TiSiN2O [Cm]; DFT-PBE; hole mass (harmonic mean over directions): 1.375 m_e
Ge2TeSe [Pmc21], sheet, 1 layer; DFT (LDA); hole mass (harmonic mean over directions): 0.236 m_e
In3Al2P5 [R3m]; DFT-PBE; hole mass (harmonic mean over directions): 0.227 m_e
brucite (MgH2O2); rev-vdW-DF2 (remark: doubtful); hole mass (harmonic mean over directions): 1.292 m_e